- SiSeS [No. 46]: r²SCAN+rVV10 shifted to the HSE06 gap onset of direct absorption at 1 per μm 3.93 eV, calculated onset above band gap 0.72 eV, onset of direct absorption at 10 per μm 4.43 eV, direct absorption at 589 nm 0.00 per μm, efficiency of an ideal solar cell 0.5 μm thick by direct absorption 0.2 %
- K5AsS4Cl2 [No. 38]: r²SCAN+rVV10 shifted to the HSE06 gap onset of direct absorption at 1 per μm 3.85 eV, calculated onset above band gap 0.54 eV, onset of direct absorption at 10 per μm 4.37 eV, direct absorption at 589 nm 0.00 per μm, efficiency of an ideal solar cell 0.5 μm thick by direct absorption 0.6 %